Calculated properties

When hexafluorobutadiene adsorbed on bare monoclinic HfO2(001) (coverage 0.95 per nm², reacted: split into C4F4 (on Hf and O) and 2 × F (on Hf), 2 C-F bonds opened) is calculated with r2SCAN+rVV10 (remark: not checked against measurements; the surface is metastable, as it has a lower form; other products may be lower), the E_ads for reactive adsorption from the gas phase (negative if exothermic) is -6.03 eV.

We ran BEEF-vdW on rev-vdW-DF2 geometries on an ordered monolayer of the carboxylic acid C12H24O2 (R-COOH → RCOO* + ½ H2, R = undecyl) on bare Rh(111) (4.02 molecules per nm², 1 per cell) (remark: not checked against measurements) and found that its per-molecule reaction energy ΔEr (from the uncoated surface and gaseous reactant, ΔEr < 0 favorable) is -1.29 eV and its work function Φ of the uncoated substrate is 5.36 eV.